DFT results

Crystal & Symmetry & Method & Result \\
\hline
Ag₂CdSiSe₃S & #8 & r2SCAN+rVV10 shifted to the HSE06 gap & refractive index at 589 nm for light polarized at 5° to a 2.70; n (E ∥ b, λ = 589 nm) 2.77; refractive index approximately perpendicular to (001) at a wavelength of 589 nm 2.90 \\
CaNi₆As₄ & #187 & r2SCAN & DOS at E_F 0.51 per eV per atom \\